Simulation summary

According to HISS+SOC, Cd<sub>2</sub>Zn<sub>3</sub>Se<sub>3</sub>Te<sub>2</sub> (R3m, No. 160) has a computed E<sub>g</sub>^dir of 0.941 eV and a direction-averaged hole mass m<sub>h</sub> (harmonic mean) of 0.286 m0.
According to DFT (PBEsol), BaPtO3 (Cmcm) has a computed VBM–CBM gap of 0.6 eV.
According to HSE06 hybrid DFT, TaGa<sub>2</sub>Al (I-4m2, No. 119) has a lowest zone-center optical phonon frequency (negative if imaginary) of 103.3 cm^-1.
At the DFT-LDA level, Y<sub>2</sub>PdAg (P4/mmm, No. 123) ((110) in-plane biaxial strain of -1%) shows a V/N of 21 Å3/atom.
According to MACE-MPA-0 (machine-learned potential), Cd<sub>2</sub>Al<sub>2</sub>O<sub>5</sub> (R3m, No. 160) has a lowest zone-center optical phonon frequency (negative if imaginary) of 51.63 cm^-1.
At the DFT (PBEsol) level, trigonal RbScGeCl6 (P312) shows a B<sub>0</sub> of 16 GPa.
At the BLYP level, YMgLa<sub>2</sub> (Fm-3m, No. 225) shows an E<sub>f</sub> of 0.0 eV/atom.
At the HSE06 hybrid DFT level, LiSrAs (P-6m2, No. 187) shows a computed E<sub>g</sub>^dir of 1.530 eV.
According to PET-MAD-S 1.6 (machine-learned potential), Ba<sub>2</sub>IrO<sub>4</sub> (I4/mmm, No. 139) (+1% (110) biaxial strain, out-of-plane dimension fixed) (remark: without LO-TO splitting) has a maximum zone-center phonon frequency (no LO-TO splitting) of 535 cm^-1.
According to HSE12s, In<sub>2</sub>SSe<sub>2</sub> (Cm, No. 8) has an ω<sub>max</sub>(Γ) of the simulation cell of 357.9 cm^-1.
At the DFT-LDA level, Al3P2N (I-4m2) (remark: without LO-TO splitting) shows a maximum zone-center phonon frequency (no LO-TO splitting) of 544 cm^-1.
At the rVV10 level, In<sub>2</sub>GaSe<sub>3</sub> (C2/m, No. 12) shows a V/N of 29 Å3/atom.
At the r2SCAN meta-GGA level, Sr2PtCu (R3m) shows a V/N of 32 Å3/atom.
At the G0W0+BSE level, AlSbO4 (Cmcm) (on the lattice of AlAsO4) shows a ground-state direct-exciton binding energy of 0.510 eV and a refractive index at 589 nm including excitonic effects of 1.903.
According to r2SCAN meta-GGA, Mg<sub>3</sub>Cu<sub>3</sub>S<sub>4</sub>Te<sub>2</sub> (P3m1, No. 156) (pressurized to 2 GPa) has a V/N of 22 Å3/atom.
At the HSE06 hybrid DFT level, Ta<sub>2</sub>CrIr (P4/mmm, No. 123) (pressurized to 16 GPa) shows a lowest zone-center optical phonon frequency (negative if imaginary) of 121.6 cm^-1.
According to r2SCAN meta-GGA, Ca<sub>2</sub>PdAu (Fm-3m, No. 225) ((110) in-plane biaxial strain of +1%) has a V/N of 23 Å3/atom.
At the DFT (PBEsol) level, Cu2In (C2/c) shows a V/N of 15 Å3/atom.
According to r2SCAN meta-GGA, Cs<sub>2</sub>HfBr<sub>6</sub> (P-3m1, No. 164) has an energy relative to the Fm-3m phase of 18.94 meV/atom.
According to DFT-LDA, PtO2 (P63mc) (-2% biaxial strain in the (0001) plane) has a total energy per atom referenced to zero strain of 13.37 meV/atom and a ⟨σ<sub>∥</sub>⟩ (tension positive) of -9.708 GPa.
At the rVV10 level, Zr<sub>2</sub>SnPtS<sub>8</sub> (P3m1, No. 156) shows a direction-averaged hole mass m<sub>h</sub> (harmonic mean) of 1.775 m0, a G<sub>Hill</sub> of 25.34 GPa, an E<sub>Hill</sub> of 63.26 GPa, a C<sub>11</sub> of 139.5 GPa and a C<sub>12</sub> of 34.48 GPa.
According to vdW-DF-cx, triclinic AgSeO3 (P-1) (remark: doubtful: the gap is so narrow that the bands may be crossed or inverted) has a computed E<sub>g</sub>^dir of 0.354 eV.
At the r2SCAN meta-GGA level, Zn<sub>2</sub>TiSnO<sub>6</sub> (R3, No. 146) shows a computed VBM–CBM gap of 3.2 eV.
At the rev-vdW-DF2 level, Rb2AuCuTe2 (C2/m) shows a V/N of 39 Å3/atom.
At the MEAM (force field) level, rock-salt TiC (Fm-3m) (+0.5% uniaxial strain along [110]) shows a lowest zone-center optical phonon frequency (negative if imaginary) of 691.2 cm^-1.
At the r2SCAN+D3(BJ)-ATM level, Zr<sub>4</sub>Al<sub>5</sub>B<sub>3</sub> (P-6m2, No. 187) shows an electronic density of states near the Fermi level (within about 0.4 eV) of 0.154 states/eV per atom.
At the HSE06 hybrid DFT level, Cu<sub>2</sub>CoI<sub>4</sub> (I-42m, No. 121) shows a direction-averaged hole mass m<sub>h</sub> (harmonic mean) of 0.958 m0 and a highest spin magnetic moment among all atomic sites of 2.633 μB.
At the DFT (PBEsol) level, L13 Pt<sub>3</sub>Cu shows an electron-phonon resistivity at 300 K of 5 micro-ohm cm.
According to DFT (PBEsol), YTiN<sub>2</sub> (R-3m, No. 166) has an E<sub>f</sub> of -1.8 eV/atom.
According to DFT (PBEsol), K<sub>3</sub>RbCdAs<sub>2</sub> (R3m, No. 160) (remark: without LO-TO splitting) has a maximum zone-center phonon frequency (no LO-TO splitting) of 255 cm^-1.
According to DFT-LDA, HfRu<sub>2</sub>In (Fm-3m, No. 225) has a lowest zone-center optical phonon frequency (negative if imaginary) of 147.5 cm^-1.
At the HSE06 hybrid DFT level, InGa2N3 (Imm2) (at 2.5 GPa) shows a computed VBM–CBM gap of 2.0 eV.